Simulation summary

Crystal & Space group & System & Theory & Lattice parameter a [Å] & Unit-cell parameter c [Å] & Mass density [g/cm3] & Average nearest-neighbor distance [Å] & Minimum first-shell distance around Ge [Å] & Longest Ge bond length in the first coordination shell [Å] \\
\hline
BaCa3Ge8 & R32 & -1.5% uniaxial strain along [0001] & r2SCAN meta-GGA & 9.576 & 11.11 & 4.736 & 2.705 & 2.470 & 2.508 \\